Computed values

VTe2 (vanadium ditelluride) [C2/m] by r2SCAN+rVV10 → rms vibrational amplitude of vanadium along a single axis at T = 298 K 0.117 Å, rms vibrational amplitude of tellurium along a single axis at T = 298 K 0.099 Å
MnZn2CuSe4 [I-42m] by r2SCAN → rms vibrational amplitude of copper along a single axis at T = 298 K 0.128 Å, rms vibrational amplitude of zinc along a single axis at T = 298 K 0.122 Å, rms vibrational amplitude of manganese along a single axis at T = 298 K 0.117 Å, rms vibrational amplitude of selenium along a single axis at T = 298 K 0.109 Å
NdB4 (neodymium tetraboride) [P4/mbm] by r2SCAN → rms vibrational amplitude of neodymium along a single axis at T = 298 K 0.057 Å, rms vibrational amplitude of boron along a single axis at T = 298 K 0.061 Å
MgGeP2 (magnesium germanium phosphide) [I-42d] by r2SCAN → rms vibrational amplitude of magnesium along a single axis at T = 298 K 0.108 Å, rms vibrational amplitude of germanium along a single axis at T = 298 K 0.086 Å, rms vibrational amplitude of phosphorus along a single axis at T = 298 K 0.092 Å
NpPO4F [P2_1/c] by r2SCAN → rms vibrational amplitude of neptunium along a single axis at T = 298 K 0.065 Å, rms vibrational amplitude of phosphorus along a single axis at T = 298 K 0.070 Å, rms vibrational amplitude of oxygen along a single axis at T = 298 K 0.102 Å, rms vibrational amplitude of fluorine along a single axis at T = 298 K 0.129 Å
ScCoC2 [P4/nmm] by r2SCAN → rms vibrational amplitude of scandium along a single axis at T = 298 K 0.062 Å, rms vibrational amplitude of cobalt along a single axis at T = 298 K 0.058 Å, rms vibrational amplitude of carbon along a single axis at T = 298 K 0.066 Å
Ta6S [C2/c] by r2SCAN → rms vibrational amplitude of tantalum along a single axis at T = 298 K 0.061 Å, rms vibrational amplitude of sulfur along a single axis at T = 298 K 0.068 Å
CuTmS2 [Pnma] by r2SCAN → rms vibrational amplitude of thulium along a single axis at T = 298 K 0.087 Å, rms vibrational amplitude of copper along a single axis at T = 298 K 0.129 Å, rms vibrational amplitude of sulfur along a single axis at T = 298 K 0.090 Å
Co2ZnSbO6 [P1] by r2SCAN+U → rms vibrational amplitude of zinc along a single axis at T = 298 K 0.083 Å, rms vibrational amplitude of cobalt along a single axis at T = 298 K 0.069 Å, rms vibrational amplitude of antimony along a single axis at T = 298 K 0.061 Å, rms vibrational amplitude of oxygen along a single axis at T = 298 K 0.078 Å
MoTiC2 [R3m] by r2SCAN → rms vibrational amplitude of titanium along a single axis at T = 298 K 0.049 Å, rms vibrational amplitude of molybdenum along a single axis at T = 298 K 0.040 Å, rms vibrational amplitude of carbon along a single axis at T = 298 K 0.056 Å
GaZrSbO6 [P42nm] by r2SCAN → rms vibrational amplitude of gallium along a single axis at T = 298 K 0.063 Å, rms vibrational amplitude of zirconium along a single axis at T = 298 K 0.064 Å, rms vibrational amplitude of antimony along a single axis at T = 298 K 0.053 Å, rms vibrational amplitude of oxygen along a single axis at T = 298 K 0.073 Å
B2 RuHf [Pm-3m] by r2SCAN → rms vibrational amplitude of hafnium along a single axis at T = 298 K 0.057 Å, rms vibrational amplitude of ruthenium along a single axis at T = 298 K 0.055 Å
Bi2DyO4Br [P4/mmm] by r2SCAN → rms vibrational amplitude of dysprosium along a single axis at T = 298 K 0.076 Å, rms vibrational amplitude of bismuth along a single axis at T = 298 K 0.075 Å, rms vibrational amplitude of oxygen along a single axis at T = 298 K 0.084 Å, rms vibrational amplitude of bromine along a single axis at T = 298 K 0.121 Å
Ag3Ge5P6 [I-43m] by r2SCAN → rms vibrational amplitude of silver along a single axis at T = 298 K 0.170 Å, rms vibrational amplitude of germanium along a single axis at T = 298 K 0.088 Å, rms vibrational amplitude of phosphorus along a single axis at T = 298 K 0.086 Å
monoclinic gallium telluride by r2SCAN+rVV10 → rms vibrational amplitude of gallium along a single axis at T = 298 K 0.123 Å, rms vibrational amplitude of tellurium along a single axis at T = 298 K 0.120 Å
FeTa3S6 [P6322] by r2SCAN → rms vibrational amplitude of iron along a single axis at T = 298 K 0.086 Å, rms vibrational amplitude of tantalum along a single axis at T = 298 K 0.062 Å, rms vibrational amplitude of sulfur along a single axis at T = 298 K 0.070 Å
Al4Sr [I4/mmm] by r2SCAN → rms vibrational amplitude of strontium along a single axis at T = 298 K 0.101 Å, rms vibrational amplitude of aluminum along a single axis at T = 298 K 0.103 Å
SmRbO2 [R-3m] by r2SCAN → rms vibrational amplitude of rubidium along a single axis at T = 298 K 0.112 Å, rms vibrational amplitude of samarium along a single axis at T = 298 K 0.071 Å, rms vibrational amplitude of oxygen along a single axis at T = 298 K 0.085 Å
Rh5Sr2B4 [Fmmm] by r2SCAN → rms vibrational amplitude of strontium along a single axis at T = 298 K 0.080 Å, rms vibrational amplitude of rhodium along a single axis at T = 298 K 0.063 Å, rms vibrational amplitude of boron along a single axis at T = 298 K 0.078 Å
Al16Ir7Zr6 [Fm-3m] by r2SCAN → rms vibrational amplitude of zirconium along a single axis at T = 298 K 0.082 Å, rms vibrational amplitude of iridium along a single axis at T = 298 K 0.064 Å, rms vibrational amplitude of aluminum along a single axis at T = 298 K 0.072 Å
Sr4GeTe5 [I4] by r2SCAN+rVV10 → rms vibrational amplitude of strontium along a single axis at T = 298 K 0.115 Å, rms vibrational amplitude of germanium along a single axis at T = 298 K 0.183 Å, rms vibrational amplitude of tellurium along a single axis at T = 298 K 0.115 Å
NiCrO4 (nickel chromate) [Cmcm] by r2SCAN+U → rms vibrational amplitude of nickel along a single axis at T = 298 K 0.072 Å, rms vibrational amplitude of chromium along a single axis at T = 298 K 0.067 Å, rms vibrational amplitude of oxygen along a single axis at T = 298 K 0.088 Å
V2CaBaO7 [Pnma] by r2SCAN → rms vibrational amplitude of barium along a single axis at T = 298 K 0.117 Å, rms vibrational amplitude of calcium along a single axis at T = 298 K 0.110 Å, rms vibrational amplitude of vanadium along a single axis at T = 298 K 0.099 Å, rms vibrational amplitude of oxygen along a single axis at T = 298 K 0.134 Å
MgV8O20 [Pm] by r2SCAN+U+rVV10 → rms vibrational amplitude of magnesium along a single axis at T = 298 K 0.102 Å, rms vibrational amplitude of vanadium along a single axis at T = 298 K 0.086 Å, rms vibrational amplitude of oxygen along a single axis at T = 298 K 0.112 Å
kesterite-type CZTS by r2SCAN → rms vibrational amplitude of copper along a single axis at T = 298 K 0.124 Å, rms vibrational amplitude of zinc along a single axis at T = 298 K 0.107 Å, rms vibrational amplitude of tin along a single axis at T = 298 K 0.091 Å, rms vibrational amplitude of sulfur along a single axis at T = 298 K 0.094 Å
MoCu2Se4 [P-42m] by r2SCAN+rVV10 → rms vibrational amplitude of copper along a single axis at T = 298 K 0.125 Å, rms vibrational amplitude of molybdenum along a single axis at T = 298 K 0.095 Å, rms vibrational amplitude of selenium along a single axis at T = 298 K 0.119 Å
Cu2SrGeS4 [P3_221] by r2SCAN → rms vibrational amplitude of strontium along a single axis at T = 298 K 0.109 Å, rms vibrational amplitude of copper along a single axis at T = 298 K 0.121 Å, rms vibrational amplitude of germanium along a single axis at T = 298 K 0.084 Å, rms vibrational amplitude of sulfur along a single axis at T = 298 K 0.097 Å
PdHg2Rb2Cl8 [C2/m] by r2SCAN+rVV10 → rms vibrational amplitude of rubidium along a single axis at T = 298 K 0.161 Å, rms vibrational amplitude of mercury along a single axis at T = 298 K 0.173 Å, rms vibrational amplitude of palladium along a single axis at T = 298 K 0.125 Å, rms vibrational amplitude of chlorine along a single axis at T = 298 K 0.167 Å
SnCoTeO6 [P-31c] by r2SCAN+U → rms vibrational amplitude of cobalt along a single axis at T = 298 K 0.077 Å, rms vibrational amplitude of tin along a single axis at T = 298 K 0.065 Å, rms vibrational amplitude of tellurium along a single axis at T = 298 K 0.057 Å, rms vibrational amplitude of oxygen along a single axis at T = 298 K 0.076 Å
ScK3Sb2O6 [P-3m1] by r2SCAN → rms vibrational amplitude of potassium along a single axis at T = 298 K 0.113 Å, rms vibrational amplitude of scandium along a single axis at T = 298 K 0.079 Å, rms vibrational amplitude of antimony along a single axis at T = 298 K 0.077 Å, rms vibrational amplitude of oxygen along a single axis at T = 298 K 0.114 Å
MgSrBaAs2 [Cmc2_1] by r2SCAN+rVV10 → rms vibrational amplitude of barium along a single axis at T = 298 K 0.114 Å, rms vibrational amplitude of strontium along a single axis at T = 298 K 0.101 Å, rms vibrational amplitude of magnesium along a single axis at T = 298 K 0.105 Å, rms vibrational amplitude of arsenic along a single axis at T = 298 K 0.099 Å
ordered Ca3BiAs0.5P0.5 [P2_1/c] by r2SCAN+rVV10 → rms vibrational amplitude of calcium along a single axis at T = 298 K 0.135 Å, rms vibrational amplitude of bismuth along a single axis at T = 298 K 0.128 Å, rms vibrational amplitude of arsenic along a single axis at T = 298 K 0.101 Å, rms vibrational amplitude of phosphorus along a single axis at T = 298 K 0.100 Å